Y3Au4Ga4 (Immm) | r²SCAN | atomic volume 20 Å³ per atom
KInTe2 (I4/mcm) | DD-RSH-CAM with spin-orbit coupling | calculated minimum direct energy gap less the fundamental gap with the dielectric-dependent range-separated hybrid DD-RSH-CAM 0.37 eV
MoSi2-type FeAl₂, no spin | r²SCAN | B0 164 GPa
beta-HfNBr (R-3m) | r²SCAN+rVV10 | magnetization M 0.0 μ_B/atom